First-principles data

According to DFT-HSE06, LaMnNP [P4/nmm, #129] has a density of states N(E) averaged over approximately EF ± 0.4 eV of 0.102 states/eV per atom, a spin polarization near the Fermi level of 19.88 % and a largest local magnetic moment (spin contribution) of 2.101 Bohr magnetons.

At the DFT-HSE06 level, Hf₅ZrS₃ [R3, #146] shows a density of states N(E) averaged over approximately EF ± 0.4 eV of 0.236 states/eV per atom and an alloy formation enthalpy from the P3̄m1 parent compounds Zr₂S and Hf₂S of -0.212 meV per atom.

At the BEEF-vdW level, a germanium substitutional on carbon in MgLa₂MnC [P4/mmm, #123] (substituted fraction x = 1/6) shows a density of states N(E) averaged over approximately EF ± 0.4 eV of 0.912 states/eV per atom, a spin polarization near the Fermi level of -13.90 %, a total spin magnetic moment of the cell of 11.7 Bohr magnetons and a largest local magnetic moment (spin contribution) of 2.934 Bohr magnetons.

According to rev-vdW-DF2, neutral carbon on the nitrogen site (next to 6 Ta) in Ta₃V₂CN₄ [P6̄m2, #187] (40 atoms per supercell) has a density of states N(E) averaged over approximately EF ± 0.4 eV of 0.451 states/eV per atom.

According to DFT-r2SCAN, a neutral vacancy on the germanium sublattice in VWGeSi₃ [Amm2, #38] (36 atoms per supercell) has a density of states N(E) averaged over approximately EF ± 0.4 eV of 0.413 states/eV per atom.

At the SG4 level, a neutral Ru vacancy in La2RuSi [R3m] (28-atom cell) (remark: doubtful: the average over energy may be far from the value at the Fermi level itself, and can even change the other way) shows a density of states N(E) averaged over approximately EF ± 0.4 eV of 1.113 states/eV per atom.

At the r²SCAN+rVV10 level, a neutral vacancy on the manganese sublattice in ZrVMn₄ [F4̄3m, #216] (24 atoms per supercell) (remark: doubtful) shows a density of states N(E) averaged over approximately EF ± 0.4 eV of 0.891 states/eV per atom, a spin polarization near the Fermi level of 0.13 %, a total spin magnetic moment of the cell of 22.35 Bohr magnetons and a largest local magnetic moment (spin contribution) of 2.997 Bohr magnetons.

According to DFT-r2SCAN, neutral zinc on the platinum site (site 1 of 3) in Sr₂Pt₄Zn₃Al [P4̄m2, #115] (40 atoms per supercell) has a density of states N(E) averaged over approximately EF ± 0.4 eV of 0.367 states/eV per atom.

According to GAM, Mn₂Ni₉Sb [P4/mmm, #123] has a density of states N(E) averaged over approximately EF ± 0.4 eV of 0.831 states/eV per atom, a spin polarization near the Fermi level of -31.57 % and a largest local magnetic moment (spin contribution) of 3.558 Bohr magnetons.

According to BEEF-vdW, Y2IrNi [Fm-3m] has a density of states N(E) averaged over approximately EF ± 0.4 eV of 0.550 states/eV per atom.

At the DFT (LDA) level, SrPd [C2/m] shows a density of states N(E) averaged over approximately EF ± 0.4 eV of 0.615 states/eV per atom.

At the DFT-PBEsol level, Pd2Au3In [Fddd] shows a density of states N(E) averaged over approximately EF ± 0.4 eV of 0.332 states/eV per atom, a VRH shear modulus G of 36.02 GPa, a VRH Young's modulus of 100.8 GPa and a polycrystalline Poisson's ratio ν (Hill average) of 0.400.

According to DFT (LDA), V₂WPd₁₂ [I4/m, #87] has a density of states N(E) averaged over approximately EF ± 0.4 eV of 0.933 states/eV per atom.

At the SOGGA11 level, neutral silver on the selenium site in Y₄AgSeS₂ [P2/m, #10] (32 atoms per supercell) shows a density of states N(E) averaged over approximately EF ± 0.4 eV of 0.545 states/eV per atom.

At the GAM level, Ta substituting for Zr in YZr2Ga9 [P4/mmm] (1 in 4) shows a density of states N(E) averaged over approximately EF ± 0.4 eV of 0.409 states/eV per atom.

At the HISS level, V13W3 [Amm2] shows a density of states N(E) averaged over approximately EF ± 0.4 eV of 1.089 states/eV per atom.

At the r²SCAN+rVV10 level, a cobalt substitutional on indium (3-fold site) in In₃Se₄ [R3̄m, #166] (substituted fraction x = 1/12) shows a density of states N(E) averaged over approximately EF ± 0.4 eV of 0.176 states/eV per atom, a spin polarization near the Fermi level of -15.38 %, a total spin magnetic moment of the cell of 2.698 Bohr magnetons and a largest local magnetic moment (spin contribution) of 2.413 Bohr magnetons.

According to DFT-PBEsol, Mg4Hf4SbAs3 [Amm2] has a density of states N(E) averaged over approximately EF ± 0.4 eV of 0.410 states/eV per atom, a VRH shear modulus G of 42.90 GPa, a VRH Young's modulus of 109.8 GPa, a maximum zone-centre vibrational frequency of the computational cell of 304.9 1/cm, an alloy formation enthalpy from the I4/mmm parent compounds MgHfSb and MgHfAs of 14.13 meV per atom and a polycrystalline Poisson's ratio ν (Hill average) of 0.280.

According to DFT-r2SCAN, Y₃IrPtAgIn₃ [P3, #143] has a density of states N(E) averaged over approximately EF ± 0.4 eV of 0.527 states/eV per atom.

According to AM05, Ti₆C₂O [P4₂/mnm, #136] has a density of states N(E) averaged over approximately EF ± 0.4 eV of 0.587 states/eV per atom.

At the DFT-PBEsol level, Sn₃C₅ [P4̄3m, #215] shows a density of states N(E) averaged over approximately EF ± 0.4 eV of 0.232 states/eV per atom.

According to r²SCAN+rVV10, Sc3CoAl5 [Amm2] has a density of states N(E) averaged over approximately EF ± 0.4 eV of 0.489 states/eV per atom.

According to v2-sregTM, Ca₉In₃N₂ [P3̄m1, #164] has a density of states N(E) averaged over approximately EF ± 0.4 eV of 0.731 states/eV per atom.

At the DFT-HSE06 level, Ni₂SnS₄ [Fd3̄m, #227] shows a density of states N(E) averaged over approximately EF ± 0.4 eV of 0.603 states/eV per atom.